compound, system, method, shortest molybdenum-molybdenum bond from adsorbate to surface [Å], minimum adsorbate–surface O–Mo distance [Å], d_max(C-C) within the adsorbate [Å], max. Mo-O bond length (adsorbate) [Å], max. C-O bond length (adsorbate) [Å]
MoO2(acac)2 adsorbed on Mo(110) precovered with 9.1 CO per nm², "1.75 nm² cell, acac: acetylacetonate", rev-vdW-DF2, 2.52, 2.02, 1.49, 2.12, 1.34